SrAuCuSi2 in I-4m2, +0.8% uniaxial strain along [001] by MS0 → density of states within about 0.2 eV of the Fermi level 0.295 states/eV per atom, energy relative to the unstrained cell 0.404 meV/atom, uniaxial stress, positive in tension 0.915 GPa
MgZrRuAg in P4mm by DFT (LDA) → density of states within about 0.2 eV of the Fermi level 0.558 states/eV per atom, mean Fermi velocity 4.039 10⁵ m/s
HfRePtSe6 in P3m1, on the lattice of HfZrPtSe6 by r²SCAN+rVV10 → density of states within about 0.2 eV of the Fermi level 0.177 states/eV per atom, spin polarisation near the Fermi level -12.53 %, largest spin moment on one atom 2.189 μB
AgZrPd2 in P4/mmm by v2-sregTM → density of states within about 0.2 eV of the Fermi level 0.363 states/eV per atom, mean Fermi velocity 5.495 10⁵ m/s
Hf2Mo3Pt in R-3m by MS-B86bl → density of states within about 0.2 eV of the Fermi level 0.891 states/eV per atom
NbMoCN in R3m by DFT-PBEsol → density of states within about 0.2 eV of the Fermi level 0.393 states/eV per atom, mean Fermi velocity 5.226 10⁵ m/s
Sc3NiGa2Al3 in P-62m by N12 → density of states within about 0.2 eV of the Fermi level 0.311 states/eV per atom
TiMoIr3Co3 in P-4m2 by hybrid DFT (HSE06) → density of states within about 0.2 eV of the Fermi level 0.319 states/eV per atom